Calculated properties

Ga6PAs4Sb in Cm, neutral antisite arsenic on the gallium sublattice (AsGa) (site 6 of 6), 36 atoms per supercell / r2SCAN / mean outward NN displacement Δr around the defect 0.137 Å / maximum host-atom displacement 0.185 Å
CaRh2Ge2 in I4/mmm, neutral calcium vacancy (VCa), 25 atoms per supercell / r2SCAN / mean outward NN displacement Δr around the defect -0.001 Å / maximum host-atom displacement 0.052 Å
BiGaO3 in Pnma, neutral antisite gallium on the bismuth sublattice (GaBi), 40 atoms per supercell / r2SCAN / mean outward NN displacement Δr around the defect -0.102 Å / maximum host-atom displacement 0.593 Å
La2Au3Al4Ge in P-4m2, neutral aluminum vacancy (VAl) (site 2 of 3), 30 atoms per supercell / r2SCAN / mean outward NN displacement Δr around the defect -0.027 Å / maximum host-atom displacement 0.107 Å